DFT results

We ran r²SCAN on F bound to the Ti vacancy in tetragonal Ti2CN [#141] (F environment: 5 Ti + 1 C, off-lattice host C) (remark: not checked against measurements; the lowest interstitial has a host atom off its site, which may take a high barrier to reach; in the undisturbed crystal it would dissolve less, bind to vacancies much more strongly and perhaps move faster) and found that its ZPE-uncorrected E_bind(F_i–vacancy) with attraction taken as positive is 3.94 eV and its vacancy trapping energy of interstitial fluorine with zero-point correction (positive when trapping is favorable) is 3.95 eV.